Computed values

Crystal	Symmetry	Functional	Remark	Energy of mixing from BeCu2SnSe4 and BeCu2SnS4 in the I-4 structure [meV/atom]
BeCu2SnSe2S2	C2	PBEsol+D3(BJ)	doubtful: it includes the strain energy of another functional's geometry	6.112